First-principles data

1. COS on α-cristobalite SiO2(101) with 2.4 trimethylsiloxy and 2.4 OH groups per nm², coverage 0.61 per nm², intact: r²SCAN+rVV10 (remark: one of several forms of this termination; at best metastable, as a reacted form is lower in r2SCAN+rVV10) shortest nonbonded distance from adsorbate S to surface O 3.18 Å, largest change in C-O bond length on adsorption 0.002 Å, largest change in S-C bond length on adsorption 0.001 Å